First-principles data

antipolar orthorhombic (Pbca) Hf0.5Zr0.5O2 with Se on 3.12% of the anion sites, cell and ions relaxed to zero stress, single Hf16Zr16O62Se2 SQS cell by r²SCAN+rVV10 (remark: not checked against measurements) -> calculated band-gap energy (counting any defect levels) 2.46 eV
polar o-Hf0.5Zr0.5O2 co-doped on the cation sublattice with Sc (12.5%) and W (6.25%), cell and ions relaxed to zero stress, single Hf13Zr13Sc4W2O64 SQS cell by LDA (remark: not checked against measurements) -> calculated band-gap energy (counting any defect levels) 2.31 eV
oxygen-deficient ferroelectric o-phase ZrO2 (Pca2_1), uncompensated, O-site vacancy fraction 1.56%, lattice-matched to the (001) plane of the polar phase at +2% biaxial strain, in its own lowest-energy orientation, Zr32O63 supercell by HSE06 on r²SCAN+rVV10 geometries (remark: not checked against measurements) -> calculated band-gap energy (counting any defect levels) 2.23 eV
Sr-doped polar orthorhombic Hf0.5Zr0.5O2 (Pca2₁) with Sr on 3.12% of cation sites and charge-compensating vacancies on 1.56% of O sites, εxx = εyy = +2% referred to the polar phase's (001) plane, this phase's own lowest-energy orientation, one SQS realization, Zr16Hf15SrO63 by HSE06 on r²SCAN+rVV10 geometries (remark: not checked against measurements) -> calculated band-gap energy (counting any defect levels) 5.18 eV
Ga:Hf0.5Zr0.5O2 in the antipolar Pbca phase, 12.5 cation% Ga, with compensating V_O on 3.12% of O sites, εxx = εyy = +2% referred to the polar phase's (111) plane, this phase's own lowest-energy orientation, one SQS realization, Hf14Zr14Ga4O62 by HSE06 on r²SCAN+rVV10 geometries (remark: not checked against measurements) -> calculated band-gap energy (counting any defect levels) 5.40 eV
wurtzite-structure GaN containing 16.7 at.% lithium and 16.7 at.% niobium relative to total cations, cell and ions relaxed to zero stress, single Ga32Li8Nb8N48 SQS cell by LDA (remark: the same calculation in HSE06 missed its lab check) -> calculated band-gap energy (counting any defect levels) 0.19 eV
polar o-ZrO2 co-doped on the cation sublattice with Mg (3.12%) and Nb (6.25%), fully relaxed, one Zr29Nb2MgO64 SQS, uniform shift-across (SA) switching path through Pbcm, O passing through the cation planes by HSE06 on r²SCAN+rVV10 geometries -> calculated band-gap energy (at the transition state) 4.72 eV
antipolar orthorhombic (Pbca) Hf0.5Zr0.5O2 with Si on 6.25% of the cation sites and uncompensated vacancies on 1.56% of the O sites, stress-free, one quasi-random Hf15Zr15Si2O63 cell by HSE06 on r²SCAN+rVV10 geometries (remark: not checked against measurements) -> calculated band-gap energy (counting any defect levels) 2.35 eV
t-ZrO2:Ag (P42/nmc) with 6.25% Ag on the cation sublattice and 4.69% charge-compensating V_O on the O sublattice, cell and ions relaxed to zero stress, single Zr30Ag2O61 SQS cell by HSE06 on r²SCAN+rVV10 geometries (remark: not checked against measurements) -> calculated band-gap energy (counting any defect levels) 4.32 eV
anatase TiO2 with 1 Gd for Ti and 1 F for O in 16 formula units, lowest arrangement found, stress-free, space group Pm by HSE06 on r²SCAN+rVV10 geometries (remark: not checked against measurements; functionals give different space groups; 4f levels left out) -> calculated band-gap energy 3.70 eV
t-HfO2:Ba (P42/nmc) with 6.25% Ba on the cation sublattice and 3.12% charge-compensating V_O on the O sublattice, εxx = εyy = 0% referred to the polar phase's (111) plane, this phase's own lowest-energy orientation, one SQS realization, Hf30Ba2O62 by PBEsol (remark: not checked against measurements; the tetragonal cell is distorted, and is tetragonal only on average) -> calculated band-gap energy (counting any defect levels) 4.18 eV
α-PbO2 form of TiO2 co-doped on the Ti sublattice with 2 Y and 1 W per 16 formula units, lowest-energy configuration found, zero stress, space group P1 by HSE06 on r²SCAN+rVV10 geometries (remark: not checked against measurements; the α-PbO2-type cell is partly reconstructed; the α-PbO2-type cell's phonons weren't tested) -> calculated band-gap energy 4.20 eV
polar orthorhombic (Pca21) HfO2 with C on 1.56% of the anion sites and compensating vacancies on 1.56% of the O sites, stress-free, Hf32CO62 cell by HSE06 (remark: not checked against measurements) -> calculated band-gap energy (counting any defect levels) 3.88 eV
layered hexagonal (flat-constrained) AlN anion-doped with O on 6.25% of anion sites and charge-compensated by vacancies on 2.08% of cation sites, clamped to the wurtzite phase's (0001) plane at 0% biaxial strain, Al47N45O3 cell by r²SCAN+rVV10 (remark: the same calculation in HSE06 missed its lab check) -> calculated band-gap energy (counting any defect levels) 4.30 eV
Ti:Hf0.5Zr0.5O2 in the antipolar Pbca phase, 12.5 cation% Ti, εxx = εyy = 0% referred to the polar phase's (111) plane, this phase's own lowest-energy orientation, one SQS realization, Hf14Zr14Ti4O64 by PBEsol (remark: not checked against measurements) -> calculated band-gap energy (counting any defect levels) 2.93 eV
Ca-doped rocksalt Zn0.67Mg0.33O with 16.7% of the cation sites substituted, cell and ions relaxed to zero stress, single Zn24Mg16Ca8O48 SQS cell by PBEsol (remark: the same calculation in HSE06 missed its lab check) -> calculated band-gap energy (counting any defect levels) 2.01 eV
AlN:Sr,Ti (25 and 25 cat%, respectively), layered hexagonal structure with the layers fixed flat, cell and ions relaxed to zero stress, single Al24Sr12Ti12N48 SQS cell by HSE06 on r²SCAN+rVV10 geometries (remark: this method missed its lab check) -> calculated band-gap energy (counting any defect levels) 1.62 eV
polar orthorhombic (Pca2_1) HfO2, Al on 3.12% of cation sites, Y on 3.12% of cation sites, compensating O vacancies on 1.56% of O sites, zero stress, one Hf30AlYO63 SQS supercell, coherent switching path through the t-phase by HSE06 on r²SCAN+rVV10 geometries (remark: the tetragonal structure is distorted) -> calculated band-gap energy (at the transition state) 5.92 eV
Sr-doped polar orthorhombic ZrO2 (Pca2₁) with Sr on 6.25% of cation sites and charge-compensating vacancies on 3.12% of O sites, εxx = εyy = -2% referred to the polar phase's (001) plane, this phase's own lowest-energy orientation, one SQS realization, Zr30Sr2O62 by LDA (remark: not checked against measurements) -> calculated band-gap energy (counting any defect levels) 3.50 eV
Ga-doped polar orthorhombic Hf0.75Zr0.25O2 (Pca2₁) with Ga on 6.25% of cation sites and charge-compensating vacancies on 1.56% of O sites, cell and ions relaxed to zero stress, single Hf23Zr7Ga2O63 SQS cell by HSE06 on r²SCAN+rVV10 geometries (remark: not checked against measurements) -> calculated band-gap energy (counting any defect levels) 5.20 eV
In/La co-doped rocksalt AlN with 8.33% In and 8.33% La on the cation sites, cell and ions relaxed to zero stress, single Al40In4La4N48 SQS cell by PBEsol (remark: the same calculation in HSE06 missed its lab check) -> calculated band-gap energy (counting any defect levels) 2.53 eV
Ba4Hf3O10 member of the Ruddlesden-Popper homologous series, (001) film, in-plane biaxial strain of -2%, s.g. Cmce by r²SCAN+rVV10 (remark: not checked against measurements) -> calculated band-gap energy 4.12 eV
single GaSe sheet on a polar monolayer Al2Se3 substrate of the α-In2Se3 structure type, 1×1 GaSe overlayer on the sixfold side of a 1×1 polar layer strained to match it, polarization directed away from the overlayer by rev-vdW-DF2 with spin-orbit coupling (remark: not checked against measurements) -> calculated band-gap energy 0.89 eV
GaN:Li,Ti (2.08 and 4.17 cat%, respectively), layered hexagonal structure with the layers fixed flat, cell and ions relaxed to zero stress, single Ga45Ti2LiN48 SQS cell by HSE06 on r²SCAN+rVV10 geometries (remark: this method missed its lab check) -> calculated band-gap energy (counting any defect levels) 2.76 eV